Computed values

With scalar-relativistic r2SCAN, we obtain for an isolated system of one neutral rhodium atom and one neutral antimony atom (spin treatment: unrestricted, state: lowest found) a net unpaired electron count at an internuclear distance of 1.6 Å of 0.00, a net unpaired electron count at an internuclear distance of 1.8 Å of 0.00, a net unpaired electron count at an internuclear distance of 2 Å of 0.00 and a net unpaired electron count at an internuclear distance of 2.2 Å of 0.00.
Calculations on an isolated system of one neutral gallium atom and one neutral yttrium atom (spin treatment: unrestricted, state: lowest found) with scalar-relativistic r2SCAN (remark: spin-contaminated, so the true ground state's may differ) yield a net unpaired electron count at an internuclear distance of 2.4 Å of 2.
Calculations on an isolated pair of neutral Be and Sc atoms (lowest electronic state found, spin-unrestricted) with scalar-relativistic r2SCAN yield a net unpaired electron count at an internuclear distance of 0.07 Å of 5, a net unpaired electron count at an internuclear distance of 0.1 Å of 5, a net unpaired electron count at an internuclear distance of 0.125 Å of 1, a net unpaired electron count at an internuclear distance of 0.15 Å of 1, a net unpaired electron count at an internuclear distance of 0.2 Å of 1 and a net unpaired electron count at an internuclear distance of 0.25 Å of 1.
Calculations on an isolated system of one neutral magnesium atom and one neutral scandium atom (spin treatment: unrestricted, state: lowest found) with scalar-relativistic r2SCAN yield a net unpaired electron count at an internuclear distance of 0.15 Å of 3, a net unpaired electron count at an internuclear distance of 0.2 Å of 1, a net unpaired electron count at an internuclear distance of 0.25 Å of 1, a net unpaired electron count at an internuclear distance of 0.3 Å of 1, a net unpaired electron count at an internuclear distance of 0.35 Å of 1 and a net unpaired electron count at an internuclear distance of 0.4 Å of 1.